Simulation summary

When Zn2Be8PoTe9 (P1) is calculated with HSE06 with spin-orbit coupling, the E_g,dir − E_g (HSE06+SOC) is 0.09 eV.
We ran HSE06 with spin-orbit coupling on Zn2In2Te5 (C2) and found that its E_g,dir − E_g (HSE06+SOC) is 0.00 eV and its HSE06 energy gap without minus with spin-orbit interaction is 0.30 eV.
When Li2AgAs (Cmcm) is calculated with HSE06 with spin-orbit coupling, the E_g,dir − E_g (HSE06+SOC) is 0.18 eV and the HSE06 energy gap without minus with spin-orbit interaction is 0.02 eV.
We ran HSE06 with spin-orbit coupling on AgAu2NbTe4 (P-42m) and found that its E_g,dir − E_g (HSE06+SOC) is 0.38 eV and its HSE06 energy gap without minus with spin-orbit interaction is 0.09 eV.
When palladium disulfide (Pbca) is calculated with HSE06 with spin-orbit coupling, the E_g,dir − E_g (HSE06+SOC) is 0.58 eV and the HSE06 energy gap without minus with spin-orbit interaction is 0.00 eV.
We ran HSE06 with spin-orbit coupling on CuGa4As3Te2 (I-4m2) and found that its E_g,dir − E_g (HSE06+SOC) is 0.00 eV and its HSE06 energy gap without minus with spin-orbit interaction is 0.17 eV.
When Ca3SnTe4 (I4/mmm) is calculated with HSE06 with spin-orbit coupling, the E_g,dir − E_g (HSE06+SOC) is 0.00 eV and the HSE06 energy gap without minus with spin-orbit interaction is 0.19 eV.
When ordered Cd0.75Zn0.25Te (P63mc) is calculated with HSE06 with spin-orbit coupling, the E_g,dir − E_g (HSE06+SOC) is 0.00 eV and the HSE06 energy gap without minus with spin-orbit interaction is 0.30 eV.
When BiInSe3 (R3m) is calculated with HSE06 with spin-orbit coupling, the E_g,dir − E_g (HSE06+SOC) is 0.06 eV and the HSE06 energy gap without minus with spin-orbit interaction is 0.57 eV.
We ran HSE06 with spin-orbit coupling on wurtzite boron phosphide and found that its E_g,dir − E_g (HSE06+SOC) is 1.90 eV and its HSE06 energy gap without minus with spin-orbit interaction is 0.02 eV.
We ran HSE06 with spin-orbit coupling on TaI2Cl2 (Immm) and found that its E_g,dir − E_g (HSE06+SOC) is 0.00 eV and its HSE06 energy gap without minus with spin-orbit interaction is 0.07 eV.
When Ag2MgSnSe4 (I-42m) is calculated with HSE06 with spin-orbit coupling, the E_g,dir − E_g (HSE06+SOC) is 0.00 eV and the HSE06 energy gap without minus with spin-orbit interaction is 0.08 eV.
When Sr2CdAs2 (Cmc21) is calculated with HSE06 with spin-orbit coupling, the E_g,dir − E_g (HSE06+SOC) is 0.00 eV and the HSE06 energy gap without minus with spin-orbit interaction is 0.06 eV.
When orthorhombic Cu4SnS4 is calculated with HSE06 with spin-orbit coupling, the E_g,dir − E_g (HSE06+SOC) is 0.00 eV and the HSE06 energy gap without minus with spin-orbit interaction is 0.00 eV.
We ran HSE06 with spin-orbit coupling on chalcopyrite In0.5Ga0.5P and found that its E_g,dir − E_g (HSE06+SOC) is 0.00 eV and its HSE06 energy gap without minus with spin-orbit interaction is 0.03 eV.
When chalcopyrite zinc germanium phosphide (I-42d) is calculated with HSE06 with spin-orbit coupling, the E_g,dir − E_g (HSE06+SOC) is 0.15 eV and the HSE06 energy gap without minus with spin-orbit interaction is 0.01 eV.